Calculated properties

Fe4Al3 in #139 / DFT-r2SCAN / largest atomic moment: 2.69 μB / magnetisation: 0.00 T / size of the spin polarisation at Fermi level: 0.00 % / lead of parallel spins over the best other order: -14 meV per magnetic atom
Ti3InN in Pm-3m / DFT-r2SCAN / bulk modulus: 154 GPa
β-P4S5 / r2SCAN+D4 / shear modulus: 8 GPa / Young's modulus: 20 GPa
NbO in #221 / DFT-r2SCAN / density: 7.23 g/cm³ / energy above competing phases: -51 meV/atom / cohesive energy: 6.85 eV/atom / states at Fermi level: 0.35 per eV per atom [experiment: density = 7.3 g/cm³ (X-ray), cohesive energy = 7.3 eV per atom (heat of atomization of crystalline solid)]